First-principles data

Formula; Space group; Theory; Result
ordered Ta0.25Nb0.75Bi; C2, No. 5; DFT (PBE); "mean distance from Nb to its 6 nearest neighbours 2.889 Å; mean distance from Ta to its 6 nearest neighbours 2.891 Å"
ZnIn2TeSe3; Cm, No. 8; DFT (r2SCAN); energy of formation -0.68 eV per atom